DFT results

Within HSE, a P-on-Se substitution (site 4 of 4) in yttrium fluoroselenide in P2_1/m (1 in 16) (remark: doubtful: it includes the strain energy of another functional's geometry) is found to have a substitution energy of 3.26 eV.

Within r²SCAN, Ba substituting for La (13-fold site) in La6CoTe2 in P31m (1 in 18) (remark: doubtful: the cells may differ in a second way, such as a distortion that only some of them made, so their differences needn't come from the stated change) is found to have a substitution energy of 0.36 eV.

Within HSE, a Te-on-Se substitution (site 2 of 2) in ordered HgS0.25Se0.75 in Pmn2_1 (1 in 12) (remark: doubtful: it includes the strain energy of another functional's geometry) is found to have a substitution energy of 0.17 eV.

A Ni-on-Rh substitution in Co2IrRh in I-4m2 (1 in 9) was studied in r²SCAN (remark: doubtful), where its substitution energy equals -0.15 eV.